First-principles data

Hf2CdN3 (Pnma) by r²SCAN => net moment 0.00 μB/atom
TmNaTe2 (R-3m), point defect V_Te^{0} by r2SCAN+rVV10 (remark: 4f moments left out) => change of the net moment by a vacancy 0.00 μB
Ag2TiTe3 (C2/m) by r2SCAN+rVV10 => bulk modulus 43 GPa
GaCdON (Pca21), point defect Ag_Cd by r2SCAN, against HSE06's band edges => defect's acceptor level, above the valence-band top 1.08 eV, defect's deepest level, from the nearer band edge 0.58 eV, peak of the defect's emission 0.07 eV, defect's classical barrier to capture 0.00 eV